First-principles data

At the EV93 level, the (010) surface of barium calcium niobium oxide (Ba₂CaNbO₆) (space group C2/m) (11.9-Å-thick slab) shows a vacuum work function of 4.90 eV. At the PBEsol level, a (11-20) film of LaAgPb (about 7 Å thick, with Cu for the outermost Ag) shows a vacuum work function of 3.74 eV. At the vdW-DF-cx level, a neutral Se vacancy in Bi4SeS2 (space group R-3m) (28-atom cell, from the pure elements) (remark: doubtful: it includes the strain energy of another functional's geometry) shows an E_form of 2.33 eV. At the HSE06 level, the (110) surface of intermetallic Mn₂AgAl₃ (space group P4/mmm) (7.8-Å-thick slab) shows a calculated band gap Eg of 0.00 eV.